With r2SCAN+rVV10, we obtain for the (301) face of AsS3 [I213, #199] (remark: perhaps lowered by a distortion) a surface energy γ of 0.39 J m⁻².
With r2SCAN+U, we obtain for the (213) face of CuB2O4 [I-4, #82] (remark: may be polar) a surface energy γ of 1.10 J m⁻².
With r²SCAN, we obtain for the (31-1) face of Ni-Pd compound Ni3Pd4 [C2/m, #12] a surface energy γ of 1.55 J m⁻².
With r²SCAN, we obtain for the (114) surface of Pt5Cu [I4/mmm] a surface energy γ of 1.79 J m⁻².